monoclinic HfO2 [P21/c], Al on Hf's site, charge +1, spin 1, about C1 symmetry, nucleus: Hf with 7 O at 2.01 to 2.29 Å, 4.08 Å from the atom with the most spin by DD-PBE0 on HSE06 geometries (remark: a lower, rearranged state exists; the isotropic part lacks core polarization) → A_iso(¹⁷⁷Hf) -9.86 MHz, dipolar ¹⁷⁷Hf hyperfine coupling constant T (A∥ = a_iso + 2T) 0.30 MHz